When the 121Sb Mössbauer spectrum of SbSe2 [P-3m1] is calculated with r²SCAN+rVV10, the Sb isomer shift relative to InSb is -3.83 mm/s, the quadrupole coupling eQV_zz at the Sb site is -0.99 mm/s, the Sb-site V_zz is 2.25 ×10²¹ V/m² and the electric field gradient asymmetry η at the antimony nucleus is 0.00. When 121Sb Mössbauer spectroscopy of tetragonal Ni9SbZr2 [P4/mmm, tetragonal] is calculated with r²SCAN, the Sb isomer shift relative to InSb is 3.14 mm/s, the quadrupole coupling eQV_zz at the Sb site is -1.59 mm/s, the Sb-site V_zz is 3.62 ×10²¹ V/m² and the electric field gradient asymmetry η at the antimony nucleus is 0.00. When 121Sb Mössbauer spectroscopy of monoclinic CuSbSe3Sr [P21/m, monoclinic] is calculated with r²SCAN+rVV10, the Sb isomer shift relative to InSb is -8.44 mm/s, the quadrupole coupling eQV_zz at the Sb site is 2.43 mm/s, the Sb-site V_zz is -5.55 ×10²¹ V/m² and the electric field gradient asymmetry η at the antimony nucleus is 0.22. We ran r²SCAN+rVV10 on the 121Sb Mössbauer spectrum of Cs3Sb2Br9 [P-3m1] and found that its Sb isomer shift relative to InSb is -8.65 mm/s, its quadrupole coupling eQV_zz at the Sb site is 1.74 mm/s, its Sb-site V_zz is -3.97 ×10²¹ V/m² and its electric field gradient asymmetry η at the antimony nucleus is 0.00. We ran r²SCAN on 121Sb Mössbauer spectroscopy of NiAs-type cobalt monoantimonide and found that its Sb isomer shift relative to InSb is 1.17 mm/s, its quadrupole coupling eQV_zz at the Sb site is -4.78 mm/s, its Sb-site V_zz is 10.9 ×10²¹ V/m² and its electric field gradient asymmetry η at the antimony nucleus is 0.01. We ran r²SCAN on 121Sb Mössbauer spectroscopy of monoclinic Ca2Pt2Sb [C2/c, monoclinic] and found that its Sb isomer shift relative to InSb is 1.53 mm/s, its quadrupole coupling eQV_zz at the Sb site is -4.22 mm/s, its Sb-site V_zz is 9.62 ×10²¹ V/m² and its electric field gradient asymmetry η at the antimony nucleus is 0.72. When 121Sb Mössbauer spectroscopy of rhombohedral AcBa2O6Sb [R-3, rhombohedral] is calculated with r²SCAN, the Sb isomer shift relative to InSb is 7.96 mm/s, the quadrupole coupling eQV_zz at the Sb site is -0.04 mm/s, the Sb-site V_zz is 0.087 ×10²¹ V/m² and the electric field gradient asymmetry η at the antimony nucleus is 0.00. We ran r²SCAN+rVV10 on 121Sb Mössbauer spectroscopy of monoclinic La6PSb2Te3 [C2/m, monoclinic] and found that its Sb isomer shift relative to InSb is 1.18 mm/s, its quadrupole coupling eQV_zz at the Sb site is -0.75 mm/s, its Sb-site V_zz is 1.71 ×10²¹ V/m² and its electric field gradient asymmetry η at the antimony nucleus is 0.27. When 121Sb Mössbauer spectroscopy of cubic InNiSb [F-43m, cubic] is calculated with r²SCAN, the Sb isomer shift relative to InSb is 0.02 mm/s and the quadrupole coupling eQV_zz at the Sb site is 0.00 mm/s. We ran r²SCAN on the 121Sb Mössbauer spectrum of Pt2SnSb [P-6m2] and found that its Sb isomer shift relative to InSb is -0.29 mm/s, its quadrupole coupling eQV_zz at the Sb site is -1.25 mm/s, its Sb-site V_zz is 2.86 ×10²¹ V/m² and its electric field gradient asymmetry η at the antimony nucleus is 0.00. When 121Sb Mössbauer spectroscopy of tetragonal AgF11Sb2 [I4/mcm, tetragonal] is calculated with r²SCAN, the Sb isomer shift relative to InSb is 9.55 mm/s, the quadrupole coupling eQV_zz at the Sb site is -4.79 mm/s, the Sb-site V_zz is 10.9 ×10²¹ V/m² and the electric field gradient asymmetry η at the antimony nucleus is 0.03. When 121Sb Mössbauer spectroscopy of monoclinic S4SbU [C2/m, monoclinic] is calculated with r²SCAN+rVV10, the Sb isomer shift relative to InSb is -8.16 mm/s, the quadrupole coupling eQV_zz at the Sb site is -2.13 mm/s, the Sb-site V_zz is 4.87 ×10²¹ V/m² and the electric field gradient asymmetry η at the antimony nucleus is 0.42. When 121Sb Mössbauer spectroscopy of trigonal Au2BaSb2Sr [P-3m1, trigonal] is calculated with r²SCAN+rVV10, the Sb isomer shift relative to InSb is 1.20 mm/s, the quadrupole coupling eQV_zz at the Sb site is 10.10 mm/s, the Sb-site V_zz is -23.0 ×10²¹ V/m² and the electric field gradient asymmetry η at the antimony nucleus is 0.00. When 121Sb Mössbauer spectroscopy of rhombohedral Cl6KSbTl2 [R3, rhombohedral] is calculated with r²SCAN+rVV10, the Sb isomer shift relative to InSb is -10.33 mm/s, the quadrupole coupling eQV_zz at the Sb site is 1.03 mm/s, the Sb-site V_zz is -2.34 ×10²¹ V/m² and the electric field gradient asymmetry η at the antimony nucleus is 0.00. We ran r²SCAN on 121Sb Mössbauer spectroscopy of monoclinic Au4InSb [P2/c, monoclinic] and found that its Sb isomer shift relative to InSb is -2.34 mm/s, its quadrupole coupling eQV_zz at the Sb site is -2.98 mm/s, its Sb-site V_zz is 6.79 ×10²¹ V/m² and its electric field gradient asymmetry η at the antimony nucleus is 0.62. When 121Sb Mössbauer spectroscopy of cubic CaCo4Sb12 [Im-3, cubic] is calculated with r²SCAN, the Sb isomer shift relative to InSb is -0.91 mm/s, the quadrupole coupling eQV_zz at the Sb site is 6.55 mm/s, the Sb-site V_zz is -14.9 ×10²¹ V/m² and the electric field gradient asymmetry η at the antimony nucleus is 0.46. When 121Sb Mössbauer spectroscopy of trigonal tricalcium diantimonide [P-3m1, trigonal] is calculated with r²SCAN+rVV10, the Sb isomer shift relative to InSb is 1.46 mm/s, the quadrupole coupling eQV_zz at the Sb site is -0.56 mm/s, the Sb-site V_zz is 1.27 ×10²¹ V/m² and the electric field gradient asymmetry η at the antimony nucleus is 0.00. We ran r²SCAN on the 121Sb Mössbauer spectrum of Pd9Si2Sb [P4/mmm] and found that its Sb isomer shift relative to InSb is 0.38 mm/s, its quadrupole coupling eQV_zz at the Sb site is -2.14 mm/s, its Sb-site V_zz is 4.89 ×10²¹ V/m² and its electric field gradient asymmetry η at the antimony nucleus is 0.00. We ran r²SCAN on 121Sb Mössbauer spectroscopy of orthorhombic Sb2Sc5Sn2 [Cmce, orthorhombic] and found that its Sb isomer shift relative to InSb is 1.41 mm/s, its quadrupole coupling eQV_zz at the Sb site is 1.94 mm/s, its Sb-site V_zz is -4.41 ×10²¹ V/m² and its electric field gradient asymmetry η at the antimony nucleus is 0.51. We ran r²SCAN+rVV10 on the 121Sb Mössbauer spectrum of InGe2SbTe5 [P3m1] and found that its Sb isomer shift relative to InSb is -5.87 mm/s, its quadrupole coupling eQV_zz at the Sb site is -0.99 mm/s, its Sb-site V_zz is 2.25 ×10²¹ V/m² and its electric field gradient asymmetry η at the antimony nucleus is 0.00. We ran r²SCAN+rVV10 on 121Sb Mössbauer spectroscopy of cubic Rb3S3Sb [P213, cubic] and found that its Sb isomer shift relative to InSb is -2.07 mm/s, its quadrupole coupling eQV_zz at the Sb site is 11.63 mm/s, its Sb-site V_zz is -26.5 ×10²¹ V/m² and its electric field gradient asymmetry η at the antimony nucleus is 0.00. We ran r²SCAN+rVV10 on the 121Sb Mössbauer spectrum of Rb4Ag2SbAs [Amm2] and found that its Sb isomer shift relative to InSb is 1.16 mm/s, its quadrupole coupling eQV_zz at the Sb site is 4.30 mm/s, its Sb-site V_zz is -9.80 ×10²¹ V/m² and its electric field gradient asymmetry η at the antimony nucleus is 0.44. We ran r²SCAN on 121Sb Mössbauer spectroscopy of monoclinic AsRuSb [P21/c, monoclinic] and found that its Sb isomer shift relative to InSb is -0.22 mm/s, its quadrupole coupling eQV_zz at the Sb site is 12.33 mm/s, its Sb-site V_zz is -28.1 ×10²¹ V/m² and its electric field gradient asymmetry η at the antimony nucleus is 0.64. We ran r²SCAN on the 121Sb Mössbauer spectrum of Ti12In3Sb [Pmmm] and found that its Sb isomer shift relative to InSb is 2.76 mm/s, its quadrupole coupling eQV_zz at the Sb site is -0.61 mm/s, its Sb-site V_zz is 1.38 ×10²¹ V/m² and its electric field gradient asymmetry η at the antimony nucleus is 0.35. When the 121Sb Mössbauer spectrum of NiAs-type MnSb [P63/mmc] is calculated with r²SCAN, the Sb isomer shift relative to InSb is -0.11 mm/s, the quadrupole coupling eQV_zz at the Sb site is -1.69 mm/s, the Sb-site V_zz is 3.85 ×10²¹ V/m² and the electric field gradient asymmetry η at the antimony nucleus is 0.00. When 121Sb Mössbauer spectroscopy of orthorhombic nitryl hexafluoroantimonate [Cmmm, orthorhombic] is calculated with r²SCAN+rVV10, the Sb isomer shift relative to InSb is 10.09 mm/s, the quadrupole coupling eQV_zz at the Sb site is 1.49 mm/s, the Sb-site V_zz is -3.39 ×10²¹ V/m² and the electric field gradient asymmetry η at the antimony nucleus is 0.69. When 121Sb Mössbauer spectroscopy of tetragonal Ge5La8Sb [I-4, tetragonal] is calculated with r²SCAN, the Sb isomer shift relative to InSb is 1.18 mm/s, the quadrupole coupling eQV_zz at the Sb site is -2.78 mm/s, the Sb-site V_zz is 6.33 ×10²¹ V/m² and the electric field gradient asymmetry η at the antimony nucleus is 0.00. When 121Sb Mössbauer spectroscopy of rhombohedral BiCa2O6Sb [R3, rhombohedral] is calculated with r²SCAN, the Sb isomer shift relative to InSb is 7.59 mm/s, the quadrupole coupling eQV_zz at the Sb site is -1.03 mm/s, the Sb-site V_zz is 2.36 ×10²¹ V/m² and the electric field gradient asymmetry η at the antimony nucleus is 0.00. When 121Sb Mössbauer spectroscopy of rhombohedral CaHfSb2 [R-3m, rhombohedral] is calculated with r²SCAN+rVV10, the Sb isomer shift relative to InSb is 1.35 mm/s, the quadrupole coupling eQV_zz at the Sb site is 1.35 mm/s, the Sb-site V_zz is -3.09 ×10²¹ V/m² and the electric field gradient asymmetry η at the antimony nucleus is 0.00. When 121Sb Mössbauer spectroscopy of hexagonal BiFr4K2Sb [P-6m2, hexagonal] is calculated with r²SCAN+rVV10, the Sb isomer shift relative to InSb is 0.66 mm/s, the quadrupole coupling eQV_zz at the Sb site is -0.91 mm/s, the Sb-site V_zz is 2.08 ×10²¹ V/m² and the electric field gradient asymmetry η at the antimony nucleus is 0.00. When 121Sb Mössbauer spectroscopy of monoclinic SbSe6Zr2 [C2/m, monoclinic] is calculated with r²SCAN+rVV10, the Sb isomer shift relative to InSb is -3.24 mm/s, the quadrupole coupling eQV_zz at the Sb site is -2.35 mm/s, the Sb-site V_zz is 5.35 ×10²¹ V/m² and the electric field gradient asymmetry η at the antimony nucleus is 0.12. When 121Sb Mössbauer spectroscopy of orthorhombic Mn5Sb [Cmmm, orthorhombic] is calculated with r²SCAN, the Sb isomer shift relative to InSb is 2.23 mm/s, the quadrupole coupling eQV_zz at the Sb site is -1.72 mm/s, the Sb-site V_zz is 3.93 ×10²¹ V/m² and the electric field gradient asymmetry η at the antimony nucleus is 0.34.